| Formula | Space group | Case | Functional | Result | measured |
|---|---|---|---|---|---|
| AlGaGe₂Te₂ | P2₁/m | - | r2SCAN | density 4.77 g/cm³; energy above competing phases -1 meV/atom; cohesive energy 3.45 eV/atom | - |
| CdNa₂Cl₄ | P4̄ | - | r2SCAN+rVV10 | volume 25.6 Å³ per atom | - |
| hexagonal GaMn₃ | - | - | r2SCAN | bulk modulus 86 GPa | - |
| Hf2NiPt | P21/m | no spin | r2SCAN | formation energy -0.86 eV per atom | - |
| LiTlZn2Se4 | I-42m | - | r2SCAN+rVV10 | density 5.61 g/cm³; energy above competing phases 4 meV/atom; cohesive energy 3.04 eV/atom | - |
| MoBeN₂ | P6₃/mmc | - | r2SCAN | net magnetic moment 0.00 μB per atom | - |
| Hg₂Pd₃Na₃ | I4̄2d | - | r2SCAN | volume 18.3 Å³ per atom | - |
| WOsLiO₆ | P4₂nm | - | r2SCAN | density 8.10 g/cm³; cohesive energy 5.70 eV/atom | - |
| Gd₂C | R3̄m | - | r2SCAN+rVV10 | calculated band gap 0.00 eV | - |
| Cs2PbO2 | P-1 | - | HSE06 | calculated least direct gap 2.70 eV; calculated band gap with spin-orbit coupling 2.69 eV | - |
| RbF₃ | C2/m | - | PBE0 | volume 21.8 Å³ per atom | - |
| Bi₂MgCaCs₂ | Pccm | - | r2SCAN+rVV10 | density 5.06 g/cm³; cohesive energy 2.56 eV/atom | - |
| TlBiOF2 | P4/nmm | - | r2SCAN | calculated band gap 3.73 eV | - |
| Nb3Ir4Sn4 | P-43m | - | r2SCAN | volume 21.7 Å³ per atom | - |
| Th2Zn17-type Zn₁₇Sm₂ | - | - | r2SCAN | density 7.88 g/cm³; energy above competing phases -9 meV/atom; states at Fermi level 0.20 per eV per atom | - |
| Mn₃Li₂Te₄ | P3̄m1 | - | r2SCAN+rVV10 | density 4.88 g/cm³; energy above competing phases 39 meV/atom; cohesive energy 3.36 eV/atom | - |
| In₂CuAsSe₂ | I4̄m2 | - | r2SCAN+rVV10 | net magnetic moment 0.00 μB per atom | - |
| Ti2NbMo | Fm-3m | - | PBE | density 7.11 g/cm³; energy above competing phases 86 meV/atom; cohesive energy 5.93 eV/atom; states at Fermi level 2.03 per eV per atom | - |
| FeSi2 | P4/mmm | - | r2SCAN | density 5.06 g/cm³; energy above competing phases 71 meV/atom; cohesive energy 4.88 eV/atom; states at Fermi level 0.30 per eV per atom | density = 4.99 g/cm³ (ferdisilicite (tetragonal)) |
| FeHF₄ | Cc | - | r2SCAN+U | formation energy -2.26 eV per atom | - |
| Sr2AgAuP2 | Pmma | - | HSE06 with spin-orbit coupling | calculated band gap 0.33 eV | - |
| SnCd₃As₂Te₂ | Pmc2₁ | - | PBEsol | density 5.66 g/cm³; states at Fermi level 0.01 per eV per atom | - |
| BiBO3 | P63mc | - | r2SCAN+rVV10 | density 7.20 g/cm³; energy above competing phases 68 meV/atom; cohesive energy 5.42 eV/atom | - |
| MoWO₆ | P1 | - | r2SCAN | volume 13.5 Å³ per atom | - |